Computed values

CeNi (Pm-3m) | PBEsol | density: 8.802 g cm⁻³ | ⟨dNN⟩: 2.899 Å | lattice parameter along the a axis: 3.347 Å | d_min(Ni–any atom): 2.899 Å